r²SCAN gives Al2 Pd5 Y1 (1 0 0) [I4/mmm] (t_film = 8.2 Å) a work function of 4.24 eV.

GGA-PBEsol gives Cr1 Ru2 (1 0 0) [C2/m] (t_film = 18.5 Å) a work function of 4.55 eV.

r²SCAN gives In5 La4 Y1 (1 1 0) [P4/mmm] (t_film = 8.1 Å) (remark: doubtful: the cell's symmetry or starting geometry may have kept it from a lower structure) a work function of 3.36 eV.

GGA-PBEsol predicts that Ca1 In2 Ni1 (0 0 1) [Cmcm] (t_film = 11.3 Å) has a work function of 4.12 eV.

LDA predicts that Mo8 Ti1 (1 0 0) [C2/m] (t_film = 6.0 Å) has a work function of 3.87 eV.

r²SCAN gives Cu1 Mg1 P1 (10-10) [P63mc] (t_film = 3.4 Å) (remark: doubtful) a work function of 4.01 eV.

BEEF-vdW gives Ba3 Ni2 O6 (1 0 1) [I4/mmm] (t_film = 11.4 Å) a work function of 4.45 eV.

TM gives Ga1 Sc2 Sn3 (0 0 1) [I41/amd] (t_film = 15.1 Å) a work function of 4.07 eV.

HSE gives a (100) film of LaCoNiP2 (about 8 Å thick, with Y for the outermost La) a work function of 4.24 eV.

r²SCAN predicts that Ca3 N3 W1 (0001) [P63/m] (t_film = 7.5 Å) (remark: doubtful) has a work function of 2.74 eV.

HSE gives Au1 Ba1 Mg2 (11-20) [R3m] (t_film = 4.8 Å) a work function of 2.54 eV.

r²SCAN gives a (010) slab of C3 Si2 W1 (≈14-Å-thick layer with the outermost C substituted by Sn, indices in the ordered crystal's lattice basis) a work function of 4.09 eV.

Experiment gives Fe (Im-3m) a work function of 4.4 eV ((001) face, approximate value). r2SCAN+rVV10 gives the (001) surface of A15 Fe [Pm-3n] (9.4 Å film) a work function of 3.85 eV.

HISS predicts that Mo1 N4 Ti4 (1 0 0) [I4/m] (t_film = 6.6 Å) has a work function of 2.75 eV.

HSE gives Ga2 Ni1 Sc1 (0 1 0) [Cmcm] (t_film = 18.9 Å) a work function of 3.34 eV.

HSE12 gives a (100) film of BaPtAuBi2 (about 10 Å thick (on the ordered crystal's own axes)) a work function of 3.74 eV.

LDA gives the (100) surface of Ta3Mo5 [I4mm] (11.2 Å film) a work function of 4.39 eV.

r2SCAN+D3(BJ) gives the (10-10) surface of PdCu3 [P63/mmc] (9.0 Å film) a work function of 4.86 eV.

HSE gives Cr1 Pt5 (0 1 0) [Cmmm] (t_film = 5.8 Å) a work function of 5.43 eV.

r²SCAN gives a (0 1 0)-oriented surface of rhodium sesquioxide(II) (t_film = 5.2 Å) a work function of 5.50 eV.

vdW-DF-C09 predicts that Sn2 Ta1 Ti3 (10-10) [P-3m1] (t_film = 12.1 Å) has a work function of 3.97 eV.

GGA-PBEsol gives Nb1 Pd1 Si1 (1 1 0) [Pnma] (t_film = 6.5 Å) a work function of 4.29 eV.

r2SCAN+SOC gives Mo5 Ta4 (1 1 0) [I4/mmm] (t_film = 6.8 Å) a work function of 4.76 eV.

r2SCAN+rVV10 predicts that the (10-11) surface of Ni6Zn8Ga [R-3] (11.1 Å film) has a work function of 4.43 eV.